Computed values

## alpha-Al₂O₃, F–Ca complex (F_O–Ca_Al), charge +2, spin 1, about C1 symmetry, nucleus: O with 3 Al at 1.86 to 1.96 Å, 1 O at 2.13 Å and 1 Ca at 2.14 Å, 2.13 Å from the atom with the most spin, mean of 2 alike
PBEsol on HSE06 geometries results
isotropic ¹⁷O hyperfine coupling a: -21.5 MHz
axial ¹⁷O hyperfine coupling b (A∥ = a + 2b): -29.5 MHz
quadrupole coupling eQVzz/h of ¹⁷O: -4.94 MHz
net spin on the atom (in its Voronoi cell): 0.366 electrons